DFT results

S on O's site in monoclinic HfO2 [P21/c] (on the O site with 3 Hf neighbours at a mean 2.08 Å, net spin 0 μB at charge 0 and 1 μB at charge -1) was studied in hybrid DFT (HSE06) (remark: from an extrapolated curve; such values missed their lab check), where its reorganization energy in charge state -1, from the optimized geometry of charge state 0 equals 0.66 eV and its HR factor, q = -1, starting at the q = 0 geometry equals 18.